{"compound": "amorphous SiBCN with 8% H (modelled as Si28B24N54C8H10)", "system": "reaction Si-N + CH3OH → Si-OCH3 + H-N of one molecule with one Si-N bond, at one 1.75 Å bond picked as typical, with the attacked Si bonded to 4 N, and the leaving N to 3 Si at angles of 99° and 125° to the bond", "method": "transition-state theory on r2SCAN+rVV10", "remark": "not checked against measurements; the glass is a bond-switching model; other bonds change too; this glass's gap and easiest reactions may be those of defects; the attacked bond doesn't fully break; no tunnelling or back reaction", "log10(k/s⁻¹) at 400 °C, with the molecule already next to the bond": -18.3, "reaction rate per bond at 400 °C in equilibrium with a gas reservoir at 1 bar (log10 of the value in s⁻¹)": -19.3, "log10(k/s⁻¹) at 900 °C, with the molecule already next to the bond": -5.9, "reaction rate per bond at 900 °C in equilibrium with a gas reservoir at 1 bar (log10 of the value in s⁻¹)": -9.5}
{"compound": "H₂F₃⁻-induced splitting of the Si–N bond of the water-solvated silicon nitride cluster Si(NHSiH₃)₂(NH₂)-NHSiH₃", "system": "3 extra explicit H2O, [etchant] = 1 M, associative pathway", "method": "ωB97M-V/SMD//B3LYP-D4", "remark": "this method missed its lab check", "free energy at 25 °C of the third activated complex (cleavage of the Si-N bond) with the separated reactants taken as zero [kJ mol⁻¹]": -5.8, "Gibbs free energy change from the separated reactants to the product complex at 25 °C [kJ mol⁻¹]": -80.9}
{"compound": "Sb at the Σ11 (332)[1-10] STGB in bcc Mo", "system": "areal solute density 1/0.93 nm⁻²", "method": "DFT-r2SCAN", "remark": "only its sign was checked against measurements", "ΔW_sep per solute atom (Rice-Wang), solute at the most stable site of either fracture surface, negative for embrittlement [eV]": -2.53, "W_sep(segregated) − W_sep(clean), solute at the lowest-energy site on either fracture surface [J m⁻²]": -0.44}
{"compound": "the gas-phase ion-pair formation e⁻ + As(NMe2)2 → As(NMe2)⁻ + NMe2⁺ (rearranged) + e⁻", "method": "CCSD(T)//ωB97X-D3(BJ)", "remark": "not checked against measurements", "Eth (thermochemical, 0 K) [eV]": 7.26}
{"compound": "HfO₄Zr", "space_group": "No. 7", "system": "Sc_Hf–V_O pair, atomically ordered alloy, global-minimum geometry for each charge state q", "method": "DD-r2SCAN", "remark": "its two charges lie on unlike sites or axes; not checked against measurements", "trap level Et − Ev (-/0) [eV]": 4.70, "pressure derivative of the (0/-1) level position above the valence-band maximum [meV/GPa]": -5, "pressure coefficient of the depth of the (0/-1) charge transition level below the conduction band edge [meV/GPa]": 18}
{"compound": "monoclinic O₂Zr", "system": "Sc_Zr–Hᵢ pair, charge +1, spin 1/2, about C1 symmetry, nucleus: O with 1 H at 1.85 Å, 2 Zr at 2.07 to 2.20 Å and 1 Sc at 2.11 Å, 2.68 Å from the atom with the most spin", "method": "DFT-HSE06", "remark": "a lower, rearranged state exists", "site-projected net spin of p character (PAW sphere) [electrons]": 0.067}
{"compound": "threefold-coordinated Si defect (bonded to three Si) to which O is added, near the interface of HfSiO₄ on (001)-oriented Si", "system": "0.6 Å inside the Si from interface 2, where its bottom (001) surface meets HfSiO₄", "method": "DFT-r2SCAN", "remark": "one site in one model; shallow levels aren't counted; a lower structure may be missing; the passivant also bonds to other atoms; includes a wider rearrangement of the stack", "single stable charge state over the full range of EF in the Si gap [e]": -1}
{"compound": "monoclinic HfO₂", "space_group": "No. 14", "system": "Ca_Hf–Nb_Hf pair, charge -1, atom: Ca with 7 O at 2.20 to 2.39 Å, part of the defect", "method": "r2SCAN ΔSCF", "remark": "such values missed their lab check, which had only other elements", "Ca 2p core-level binding energy shift relative to substitutional Ca on the Hf site in charge state -2 [eV]": 0.37, "initial-state Ca 2p binding-energy shift with respect to the Ca_Hf defect with charge -2 [eV]": 0.38, "final-state component of the Ca 2p CLS (vs. Ca_Hf with q = -2) [eV]": -0.01}
{"compound": "rutile GeO₂", "system": "point defect Hᵢ, charge state +1, free-carrier scattering neglected, defect concentration 1 × 10²⁰ cm⁻³", "method": "r2SCAN + T-matrix and Boltzmann transport", "remark": "this method missed its lab check on dopants that give free carriers; the defect's scattering is probably a little low", "mean phonon-defect scattering rate τ⁻¹ at a frequency of 1.5 THz [ns⁻¹]": 0.12, "mean phonon-defect scattering rate τ⁻¹ at a frequency of 2 THz [ns⁻¹]": 0.35, "mean phonon-defect scattering rate τ⁻¹ at a frequency of 3 THz [ns⁻¹]": 2.0, "mean phonon-defect scattering rate τ⁻¹ at a frequency of 4 THz [ns⁻¹]": 8.7, "mean phonon-defect scattering rate τ⁻¹ at a frequency of 6 THz [ns⁻¹]": 30, "mean phonon-defect scattering rate τ⁻¹ at a frequency of 8 THz [ns⁻¹]": 31}
{"compound": "formation of [Sn(C₆H₄O₇)(H₂O)]²⁻(aq) and H⁺(aq) from [Sn(C₆H₅O₇)(H₂O)]⁻(aq)", "system": "ligand, in any protonation state: citrate", "method": "ωB97M-V/SMD//B3LYP-D4 with no outer waters and a literature proton hydration energy", "remark": "this method missed its lab check; the method's mean absolute error on like measurements is 4.1 log units", "dissociation constant (pKa, 25 °C)": 6.3, "standard Gibbs free energy change for the reaction at 25 °C [kJ mol⁻¹]": 35.7}
{"compound": "B3-type AlN with cation-site occupancies of 12.5% Ga and 12.5% Y", "system": "fully relaxed, single Al₃₆Ga₆Y₆N₄₈ SQS", "method": "DFT-r2SCAN", "remark": "not checked against measurements", "unit-cell edge length a [Å]": 4.495}
{"compound": "Ru(0001), with a full layer of H in fcc hollows", "system": "C atom (in C12H31MoN4, which has no bond to the surface; bonded to 3 H and N; C-N 1.45 Å) of reacted Mo(NtBu)2(NMe2)2 (turned into C12H31MoN4 (with H from the slab, with no bond to the surface)), coverage 0.63 per nm²", "method": "RPBE ΔSCF on r2SCAN+rVV10 geometries", "remark": "not checked against measurements; other products may be lower; a charge-transfer final state, so the main line may lie higher", "core-level C 1s binding-energy shift (relative to C bonded to 3 H and N in gaseous Mo(NtBu)2(NMe2)2, after adding the adsorbate-free surface's work function) [eV]": 0.08}
{"compound": "single-layer MoS₂ in which S has been replaced by F at a density of 2.9 per square nanometre", "system": "recoil ejection of MoF from the surface, single trajectory, E_recoil = 14.24 eV, MoF with its bridging ligands kicked collectively along the outward normal, 5 Mo–S + 1 F–Mo bonds to the surface, Mo depth 1.53 Å below the top atom, cell area 1.40 nm², 0 K", "method": "r2SCAN molecular dynamics", "MoF restoring force (t = 10.66 fs) [eV/Å]": 10.07, "MoF restoring force (t = 24.28 fs) [eV/Å]": 6.25, "MoF restoring force (t = 40.89 fs) [eV/Å]": 0.93, "MoF restoring force (t = 59.12 fs) [eV/Å]": 0.53, "MoF restoring force (t = 78.47 fs) [eV/Å]": 1.10, "MoF restoring force (t = 94.81 fs) [eV/Å]": 1.38}
{"compound": "AlOs", "space_group": "No. 221", "system": "suspended (110)-oriented film, 1.91 nm in thickness,, number of atomic layers: 9, T: 300 K, transport axis: [001]", "method": "DFT-r2SCAN", "remark": "not checked against measurements", "ballistic Landauer conductance per unit width at μ − EF = -0.2 eV [G₀/nm]": 29.5, "ballistic Landauer conductance per unit width at μ − EF = -0.1 eV [G₀/nm]": 28.8, "ballistic Landauer conductance per unit width at μ − EF = +0.1 eV [G₀/nm]": 26.7, "ballistic Landauer conductance per unit width at μ − EF = +0.2 eV [G₀/nm]": 25.1}
{"compound": "dissociation step *SiCl₂(CH₃)₂ → *SiCl₂CH₃ + *CH₃ on the (111) facet of Cu", "method": "rev-vdW-DF2", "Si–C distance in the transition state, breaking bond [Å]": 2.89, "absolute value of the transition-state imaginary frequency, frozen slab [cm⁻¹]": 128, "transition-state net Bader charge of the adsorbate [e]": -0.36, "zero-point vibrational energy correction to the forward reaction barrier [eV]": -0.10}
{"compound": "beta-Ga₂O₃", "system": "Be_Ga–Mg_Ga pair, charge -1, spin 1/2, on the Ga site with 4 O at a mean 1.84 Å and the Ga site with 6 O at a mean 2.00 Å, about C1 symmetry, nucleus: Be with 4 O at 1.63 to 1.73 Å, part of the defect, 1.73 Å from the atom with the most spin", "method": "DFT-HSE06", "smallest-magnitude principal ⁹Be hyperfine value [MHz]": 0.93, "intermediate-magnitude principal ⁹Be hyperfine value [MHz]": 4.51, "largest in absolute value of the three ⁹Be principal hyperfine couplings [MHz]": 5.06}
{"compound": "amorphous indium gallium zinc oxide with an atomic ratio of In:Ga:Zn = 1:3:2", "system": "Ga atom (bonded to 4 O; to 5 O without the defect; 2.28 Å from the defect) at an O vacancy holding two H (charge +2; as one H on metal and a hydroxyl; the missing O was bonded to 2 Ga and 2 Zn; nearest metals Zn at 1.5 Å, Ga at 1.9 Å, Zn at 2.2 Å, Ga at 2.3 Å and Ga at 3.3 Å)", "method": "DFT-r2SCAN", "remark": "not checked against measurements; a learned potential made the glass; without the cell's charged background, about 0.2 eV higher per unit of positive charge; with the core hole its sign may differ", "initial-state contribution to the Ga 1s binding energy shift from the average over Ga atoms in the defect-free film [eV]": 0.07, "ΔEB(Ga 1s, initial state) with respect to the same site in the defect-free cell [eV]": 0.06}
{"compound": "AlNi", "space_group": "No. 221", "system": "K diffusion by exchange with a vacancy, on the Ni sublattice, in a pair with one Ni vacancy", "method": "optB86b-vdW on r2SCAN geometries", "remark": "not checked against measurements; an upper bound; activation energies built on it missed their lab check", "migration barrier in all three dimensions [eV]": 2.56, "highest saddle-point energy for solute jumps, relative to the most stable solute–vacancy pair [eV]": 0.24}
{"compound": "layered hexagonal phase of AlN containing calcium at 8.33% and titanium at 8.33% of the cation sites, constrained to stay flat", "system": "-2% biaxial strain relative to the wurtzite phase's (0001) plane, one Al₄₀Ca₄Ti₄N₄₈ SQS cell", "method": "DFT-PBEsol", "remark": "the same calculation in HSE06 missed its lab check", "computed bandgap (counting any defect levels) [eV]": 1.09}
{"compound": "amorphous In-Ga oxide (In:Ga = 1:5)", "system": "In atom (bonded to 5 O; 3.10 Å from the defect) at interstitial H (charge -1; as H on metal; nearest metals Ga at 1.6 Å, In at 2.3 Å, Ga at 3.0 Å, In at 3.1 Å and Ga at 3.2 Å)", "method": "DFT-r2SCAN", "remark": "such values missed their lab check, which had only other elements; a learned potential made the glass; usually not the lowest form at this charge", "¹¹⁵In quadrupolar coupling constant C_Q [MHz]": -170, "quadrupole asymmetry parameter η": 0.60}
{"compound": "AlCV₂", "space_group": "No. 194", "system": "B bound to the Al vacancy, B with 6 V and 6 Al neighbors", "method": "DFT-r2SCAN", "shortest B-V interatomic distance [Å]": 2.64, "shortest B-Al interatomic distance [Å]": 2.86, "distance from B to the nearest ideal Al lattice site (vacant) [Å]": 0.00}
{"compound": "amorphous In-Ga-Zn oxide (In:Ga:Zn = 1:3:6)", "system": "O atom (bonded to 2 Ga and 1 Zn; 2.91 Å from the defect) at an O vacancy (charge +2; the missing O was bonded to 2 Ga and 1 Zn; nearest metals Ga at 2.0 Å, Zn at 2.5 Å, Zn at 3.1 Å, Ga at 3.2 Å and Zn at 3.4 Å)", "method": "DFT-r2SCAN", "remark": "not checked against measurements; a learned potential made the glass; includes a lasting rearrangement of the glass; without the cell's charged background, about 0.2 eV higher per unit of positive charge; with the core hole its sign may differ", "initial-state contribution to the O 1s binding energy shift from the average over O atoms in the defect-free film [eV]": 0.06, "ΔEB(O 1s, initial state) with respect to the same site in the defect-free cell [eV]": 0.23}
{"compound": "cubic Y2O3", "space_group": "Ia-3", "system": "vacancy of Y, on the Y site with 6 O neighbours at a mean 2.28 Å, net spin 1 μB at charge 0 and 0 μB at charge -1", "method": "DFT-HSE06", "remark": "one charge is never the lowest (negative U); the host also self-traps holes; such energies were too low in their lab check", "vertical emission energy for radiative capture of a hole by the defect in charge state -1 [eV]": 0.55, "vertical optical transition energy for hole ionization at q = 0 [eV]": 3.66}
{"compound": "clean aluminum (111) surface", "system": "ordered monolayer of the phosphonic acid C4H11O3P (R-PO(OH)2 → RPO3* + H2, R = butyl)", "method": "BEEF-vdW on rev-vdW-DF2 geometries", "remark": "this kind of calculation missed its lab check; at one density or more, the molecules pull a cation off the surface, and may etch it", "most favourable monolayer density in terms of energy per molecule (of 3.63, 4.15 and 4.84) [molecules/nm²]": 4.84}